Simulation summary

a-SiO2 slab with 4.1 surface OH per nm², reaction O-[C4H12NSi]* + MoCl5 → O-MoCl4* + [C4H12NSi]Cl at a full inhibitor layer of bis(dimethylamino)dimethylsilane (bound by SiMe2(NMe2)2 + H* → SiC4H12N* + C2H7N; 2.1 per nm²), less one molecule per cell,, 10 Pa gas pressure, 1.45 nm² cell by transition-state theory on r2SCAN+rVV10 (remark: not checked against measurements; one patch of a glass that a learned potential made; the reference layer relaxed to a lower form; the slab has a lower form; with estimated vibrations) -> log10 of the pre-exponential factor for the reaction from the adsorbed state in s⁻¹ at 400 °C 13.2, log10 of the forward rate constant from the adsorbed state (s⁻¹) at 400 °C -3.9
bare W(110), reaction Si2Cl6 → Si2Cl5* + Cl*, 1.13 nm² cell, gas at 10 Pa by transition-state theory on r2SCAN+rVV10 (remark: this method missed its lab check on sticking probabilities; a lower, reacted state exists; with estimated vibrations) -> log10 of the pre-exponential factor for the reaction from the adsorbed state in s⁻¹ at 250 °C 12.3, log10 of the forward rate constant from the adsorbed state (s⁻¹) at 250 °C 10.8
pristine Ru(0001), reaction Hf(NMe2)4 → Hf(NMe2)3* + NMe2* (Hf(NMe2)4 = tetrakis(dimethylamido)hafnium) at a full inhibitor layer of 3-hexyne (bound by hexyne → C6H9* + ½ H2; 3.2 per nm²), 10 Pa gas pressure, 1.57 nm² cell by transition-state theory on r2SCAN+rVV10 (remark: not checked against measurements; from a constrained structure, not a true saddle; with estimated vibrations) -> log10 of the pre-exponential factor for the reaction from the adsorbed state in s⁻¹ at 250 °C 8.6, log10 of the forward rate constant from the adsorbed state (s⁻¹) at 250 °C -22.8